crystal & symmetry & system & functional & remark & computed Eg [eV] \\
\hline
hexagonal GaBNP & P-6m2 & +2.4% biaxial strain in (0001), no Poisson relaxation & PBE+D3(BJ) & - & 0.30 \\
BiSbSe3 & - & two-dimensional (2D) nanosheet & PBE0@PBE & - & 1.73 \\
tetragonal Na2Ti2Sb2O & I4/mmm & biaxially strained by +1.2% in the (110) plane & DFT-LDA & - & 0.00 \\
cubic Ta3WC4 & Pm-3m & - & DFT (PBEsol) & - & 0.00 \\
PdAuAgBi & R-3m & at 10 GPa & DFT (PBEsol) & - & 0.00 \\
tetragonal CsAgO & I4/mmm & initial symmetry I-4m2 & B3LYP & - & 3.18 \\
cubic RbSrLaTeO6 & F-43m & biaxially strained by +1.6% in the (111) plane & HSE06@PBE & doubtful: the cells may differ in a second way, such as a distortion that only some of them made, so their differences needn't come from the stated change & 4.75 \\
trigonal SrMg2As2 & P-3m1 & - & GW (G₀W₀@PBE) & - & 2.08 \\